| Formula | Space group | Case | Method | Remark | Result |
|---|---|---|---|---|---|
| wurtzite gallium nitride | - | aluminum–nitrogen complex (Al_Ga–Nᵢ), charge +1, Cs symmetry, local vibrational mode: the 3rd highest of 6 | RPBE at r2SCAN's lattice | may lie within the host's longitudinal optical band | harmonic vibrational frequency 753 cm-1 |
| the reactant complex of the gas-phase oxygen transfer Rh(hfac)(CO) + N2O → RhO(hfac)(CO) + N2 | - | singlet; hfac: hexafluoroacetylacetonate | ωB97X-D3(BJ) | - | r_N–O (bond cleaved in the reaction) 1.18 Å; Mayer bond order of the N–O bond broken in the reaction 1.86; Rh–O distance (bond formed in the reaction) 4.29 Å; Rh–O Mayer BO (bond made in the reaction) 0.03 |
| Ir(111) (clean surface) | - | ordered monolayer of the carboxylic acid C12H24O3 (R-COOH → RCOO* + ½ H2, R = 11-hydroxyundecyl) | optB88-vdW on rev-vdW-DF2 geometries | not checked against measurements; a thicker slab probably binds a little more strongly; a small difference, which magnifies errors | ΔE per added molecule (3.93 → 4.49 molecules/nm², ΔE < 0 favorable) -2.3 eV; ΔE per added molecule (4.49 → 5.24 molecules/nm², ΔE < 0 favorable) -1.7 eV |
| O(2×2)/Ru(0001) surface with hcp-site O at 1/4 ML coverage | - | In atom (in C2H6In; bonded to 2 C, and to O of the surface) of the adsorbed product of the step InMe3 → InMe2* + Me*, adsorbed at an areal density of 0.99/nm² | PBEsol ΔSCF on r2SCAN+rVV10 geometries | its lab check passed, but had no case like this; its calibration, in a metal, may not carry over; the product may have lower forms | In 3d5/2 BE (vs. E_F, one-point calibration to experiment) 445.29 eV |
| an NbOI2-type monolayer of NbOCl2 | - | at -2% biaxial strain, relaxed from a polar start | r2SCAN meta-GGA | not checked against measurements | metal-oxygen chain-axis lattice constant 3.803 Å; lattice constant along the halogen-bridged axis 6.578 Å; height difference h between the uppermost and lowermost atomic planes 3.93 Å; Δd_M–M, long minus short metal–metal distance across the halogen bridges 0.781 Å; in-plane component of the 2D polarization 62 pC/m; effective charge from the dipole moment per metal atom divided by its polar displacement 10.4 e |
| CdTe | F-43m | Te vacancy at the Cd core of the 30° Shockley partial, Burgers vector 1/6⟨112⟩, line along ⟨110⟩, glide plane (111), core structure: glide set, unreconstructed, one defect per 18.5 Å of line | HSE06 on r2SCAN geometries | the same calculation in r2SCAN missed its lab check in Si | binding energy to the dislocation (positive = attractive) at a Fermi level 0.38 eV above the VBM -0.38 eV; binding energy to the dislocation (positive = attractive) at a Fermi level 1.46 eV above the VBM 0.97 eV |
| luzonite AlGa₃As₄ | P4̄3m | copper dopant on an aluminum site (Cu_Al), chemically ordered alloy | r2SCAN meta-GGA | the spin is unsure | number of unpaired electrons per defect of charge -1 1; number of unpaired electrons per defect of charge -2 0.0 |
| gaseous Cu(OAc)2 | - | name: bis(acetato)copper | binary-encounter-Bethe (BEB) theory on G0W0 levels//ωB97X-D3(BJ) | not checked against measurements | σ_max (total electron-impact ionization) 18.2 Å²; electron energy at the peak of the ionisation cross section 97 eV |
| hydroxylated m-HfO₂(1̄11) with terminal and bridging OH coverages of 2.3 and 2.3 nm⁻² | - | surface O atom (bonded to H and Hf, and to Ge of the adsorbate; 0.2 Å above the adsorbate-free surface's top heavy atom) beside intact adsorbed GeCl4, adsorbed at an areal density of 0.76/nm² | r2SCAN+rVV10 | at best metastable, as a reacted form is lower | r(O-H) 0.96 Å; r(O-Hf) 2.15 Å; O–Ge bond length to the adsorbate 1.91 Å |
| amorphous InGaZnO_x (In/Ga/Zn molar ratio 2/1/3) | - | O atom (bonded to 1 In, 1 Ga and 2 Zn; 3.95 Å from the defect) at an O vacancy (charge +2; the missing O was bonded to 3 In and 1 Zn; nearest metals In at 2.1 Å, In at 2.4 Å, In at 2.7 Å, Zn at 2.8 Å and Zn at 3.4 Å) | r2SCAN meta-GGA | such values missed their lab check; a learned potential made the glass; includes a lasting rearrangement of the glass | C_Q(¹⁷O) 1.77 MHz; EFG asymmetry parameter η 0.70 |
| molybdenum | Im3̄m | (100) cleavage with Ta replacing Mo atoms at the fracture plane, Ta coverage 2.52 atoms nm⁻² or 1 per 4 primitive 1×1 cells, no net cell charge, cleavage through a 1.58 Å interlayer gap | PBEsol on rescaled r2SCAN geometries | the same calculation in r2SCAN missed its lab check; may be of another magnetic state | change in relaxed cleavage energy per tantalum atom (energy of segregation from the crystal to the cleaved surface, negative means embrittlement) 0.21 eV; relative change in relaxed work of separation with respect to the pure crystal 1.2 % |
| h-boron nitride | - | beryllium–silicon complex (Be_B–Si_B), at the measured lattice, charge +1, spin 1/2, about C1 symmetry, nucleus: N with 3 B at 1.44 to 1.48 Å, 2.51 Å from the atom with the most spin | HSE06 hybrid DFT | - | integrated p spin density inside the atomic PAW sphere 0.042 electrons |